Simulation summary

Q: What does hybrid DFT (HSE06) give for a S dopant on an O site paired with N at an interstitial site (S_{O}–N_{i}) in monoclinic HfO2 (space group P2_1/c, monoclinic) (remark: S_O–N_i(-3) may not be converged; S_O–N_i can rearrange into a lower defect; a level of S_O–N_i may be missing)?
A: The total magnetic moment in charge state -3 is 0 μB.

Task: estimate the hybrid DFT (HSE06) result for Cl on O's site in wurtzite ZnO (space group P63mc).
Answer: total magnetic moment in charge state +1 0 μB

Q: What does hybrid DFT (HSE06) give for a Be dopant on a Ga site paired with a Ga vacancy defect (Be_{Ga}–Vac_{Ga}) in cubic GaAs (remark: Be_Ga–v_Ga can rearrange into a lower defect)?
A: The total magnetic moment in charge state -2 is 2 μB, the total magnetic moment in charge state -3 is 1 μB and the total magnetic moment in charge state -4 is 0 μB.

Q: What does hybrid DFT (HSE06) give for a F dopant on an O site paired with a Hf dopant on an Al site (F_{O}–Hf_{Al}) in alpha-Al2O3?
A: The total magnetic moment in charge state +2 is 0 μB, the total magnetic moment in charge state +1 is 1 μB, the total magnetic moment in charge state 0 is 0 μB, the total magnetic moment in charge state -1 is 1 μB and the total magnetic moment in charge state -2 is 0 μB.